Calculated properties

AlGa2N2As (space group P3m1), at 6 gigapascals by r2SCAN+SOC => density of states within about 0.4 eV of the Fermi level 0.106 states/eV per atom
Ca2EuZn2Ga (space group I4/mmm) by DFT-PBEsol => density of states within about 0.4 eV of the Fermi level 1.289 states/eV per atom, spin polarisation near the Fermi level 53.73 %, shear modulus (Hill average) 26.37 GPa, Young's modulus (Hill average) 64.92 GPa, highest zone-centre vibration of the computed cell 191.6 cm⁻¹, largest spin moment on one atom 6.745 μB
VAl3Fe6Si2 (space group Cmmm) by DFT-HSE06 => density of states within about 0.4 eV of the Fermi level 0.294 states/eV per atom
BiPbK2Sb (space group Ima2) by r2SCAN+SOC => density of states within about 0.4 eV of the Fermi level 0.407 states/eV per atom
Mg2CdNd (space group Fm-3m) by DFT-HSE06 (remark: doubtful: the run may have ended in a false, metastable or unconverged electronic or spin state) => density of states within about 0.4 eV of the Fermi level 1.185 states/eV per atom, spin polarisation near the Fermi level 67.77 %, largest spin moment on one atom 3.732 μB
Zn3Pd2NiSc6 (space group Cmmm) by DFT-PBEsol => density of states within about 0.4 eV of the Fermi level 0.725 states/eV per atom, shear modulus (Hill average) 43.69 GPa, Young's modulus (Hill average) 114.4 GPa, highest zone-centre vibration of the computed cell 257.0 cm⁻¹, energy of mixing from Sc2NiZn and Sc2PdZn in the P4/mmm structure 5.552 meV/atom, Poisson's ratio (Hill average) 0.309
Hf6N2O (space group P-31m) by DFT-PBEsol => density of states within about 0.4 eV of the Fermi level 0.653 states/eV per atom
Pd3Ni3Ti2 (space group C222) by DFT (LDA) => density of states within about 0.4 eV of the Fermi level 0.858 states/eV per atom, energy of mixing from TiPd3 and TiNi3 in the I4/mmm structure 40.91 meV/atom